{"formula": "amorphous SiO2 with 4.1×10¹⁴ OH/cm²", "case": "reaction [C2H3O2]* + Hf(NMe2)4 → NMe2* + [C2H3O2]Hf(NMe2)3 (Hf(NMe2)4 = tetrakis(dimethylamido)hafnium) at a full inhibitor layer of acetic acid (bound by AcOH + OH* → C2H3O2* + H2O; 3.4 per nm²), less one molecule per cell,, 10 Pa gas pressure, 1.45 nm² cell", "xc": "transition-state theory on rev-vdW-DF2//r²SCAN+rVV10", "remark": "not checked against measurements; an unconfirmed saddle; one patch of a glass that a learned potential made; the slab has a lower form; with estimated vibrations", "log10 of the rate constant of the reaction from the adsorbed state in s⁻¹ (250 °C)": 8.9}